First-principles data

crystal & space group & system & method & remark & result \\
\hline
inverse spinel zinc orthostannate & P4$_1$22 & K incorporated on the Sn sublattice & HSE & this charge state isn't settled & distance from the K atom to its nearest neighbour, O (charge +3) 2.41 Å; displacement of the K atom from the lattice site (charge +3) 2.05 Å; distance from the K atom to its nearest neighbour, O (charge +2) 2.49 Å; displacement of the K atom from the lattice site (charge +2) 1.83 Å; distance from the K atom to its nearest neighbour, O (charge +1) 2.45 Å; displacement of the K atom from the lattice site (charge +1) 1.71 Å \\
magnesium aluminate spinel & - & K interstitial defect & DD-RSH-CAM & this charge state isn't settled & distance from the K atom to its nearest neighbour, O (charge +1) 2.09 Å; distance from the K atom to its nearest neighbour, O (charge -1) 2.21 Å \\